Simulation summary

formula & symmetry & functional & calculated band gap E$_{g}$ [eV] \\
\hline
Mn2AuSi & P4/mmm & PBE & 0.00 \\
MoReS$_{3}$Te & P3m1, trigonal & vdW-DF-cx & 0.00 \\